DFT results

At the DFT (PBE) level, lutetium tantalate in P-4m2, no. 115 (remark: doubtful: it includes the strain energy of another functional's geometry) shows an enthalpy of formation of -2.9 eV per atom.